First-principles data

## 3C-SiC in F-43m, B on Si's site next to C on Si's site, 3C polytype, charge +1, Cs symmetry, atom: the defect's C, with 3 C as neighbours
r2SCAN meta-GGA results
remark: the structure may be metastable in r2SCAN
maximum eigenvalue of the atom's 3×3 on-site Hessian block (all other atoms frozen): 32.2 eV/Å²
self-force constant along the middle principal axis with the rest of the lattice frozen: 22.9 eV/Å²
smallest eigenvalue of the on-site force-constant matrix with all other atoms held fixed: 9.02 eV/Å²

## wurtzite aluminium nitride in P6₃mc, No. 186, pair made of Al-site B and N-site C, charge -1, Cs symmetry, atom: the defect's B, with 1 C and 3 N as neighbours
r2SCAN meta-GGA results
maximum eigenvalue of the atom's 3×3 on-site Hessian block (all other atoms frozen): 21.6 eV/Å²
self-force constant along the middle principal axis with the rest of the lattice frozen: 12.3 eV/Å²
smallest eigenvalue of the on-site force-constant matrix with all other atoms held fixed: 10.3 eV/Å²

## wurtzite GaN in P63mc, Be on Ga's site next to F on N's site, charge -1, C1 but nearly Cs symmetry, atom: the defect's Be, with 1 F and 3 N as neighbours
r2SCAN meta-GGA results
maximum eigenvalue of the atom's 3×3 on-site Hessian block (all other atoms frozen): 12.9 eV/Å²
self-force constant along the middle principal axis with the rest of the lattice frozen: 12.2 eV/Å²
smallest eigenvalue of the on-site force-constant matrix with all other atoms held fixed: 9.52 eV/Å²

## cubic Y2O3 in Ia-3, N on O's site next to Si on Y's site, charge +1, C1 symmetry, atom: the defect's N, with 1 Si, 3 Y and 8 O as neighbours
r2SCAN meta-GGA results
maximum eigenvalue of the atom's 3×3 on-site Hessian block (all other atoms frozen): 20.3 eV/Å²
self-force constant along the middle principal axis with the rest of the lattice frozen: 5.85 eV/Å²
smallest eigenvalue of the on-site force-constant matrix with all other atoms held fixed: 4.81 eV/Å²